First-principles data

compound	space group	case	theory	remark	me* [m0]
hexagonal aluminum nitride	No. 194	-0.75% uniaxial strain along [11-20]	PBEsol+D3	doubtful	0.44
monoclinic YInGa2O6	No. 8	-2.4% uniaxial strain along [100]	PBE	-	0.27
tetragonal PbZrO2Se	No. 123	at 20 GPa	PBEsol	doubtful: the cells may differ in a second way, such as a distortion that only some of them made, so their differences needn't come from the stated change	0.18
hexagonal W3MoS8	No. 187	+1.5% biaxial strain in the (0001) plane	PBE+D3(BJ)	-	0.64
SnSi7C8	R3m	+1% biaxial strain in the (0001) plane, other dimensions held	PBE	-	0.43
tetragonal Si2CGe	No. 122	+2% biaxial strain in the (001) plane, other dimensions held	GLLB-SC	-	0.27
trigonal HfZrTiO6	No. 156	-	PBEsol	-	1.88
tetragonal Ga4NP3	No. 115	+4.5% shear strain between [100] and [001]	rev-vdW-DF2	-	0.07
rhombohedral Ge7Si3	No. 160	-	PBE	doubtful	0.13
monoclinic HfTi3O8	No. 6	-2% biaxial strain in the (001) plane	GFN1-xTB (tight binding)	doubtful: it relaxed to a cell whose proportions differ from the given one's by over 8%	3.01
BN	P-6m2	-	GFN1-xTB (tight binding)	doubtful	1.53
orthorhombic scandium niobate	No. 65	-	PBE	-	0.83
orthorhombic W2Se3Te	No. 44	-	PBE	doubtful	0.47
GaAlSb2	Cm	-	r2SCAN	-	0.10
tetragonal CaCdF4	No. 129	-	LDA	-	0.61
orthorhombic MgCd2SnO4	No. 38	+2% uniaxial strain along [010]	optB86b-vdW	-	0.38
rhombohedral MgCdSnGeO6	No. 146	+3% biaxial strain in the (0001) plane	GLLB-SC	-	0.28
Al2TaNbO8	Cm	-0.75% biaxial strain in the (001) plane	WC	-	1.38
monoclinic KFeCr2O8	No. 12	-	PBE	doubtful	1.12
orthorhombic Ge2SSe	No. 31	-	rev-vdW-DF2	-	0.29
HfO2	P42/mnm	on the lattice of TiO2	PBE	-	0.61
rhombohedral magnesium nitride chloride	No. 166	-	PBEsol	-	0.24
In2Ga2SSe3	P3m1	-	PBE+D3(BJ)	-	0.10
Zn2Cd4SeTe5	Pmm2	+0.8% biaxial strain in the (010) plane	PBEsol	-	0.06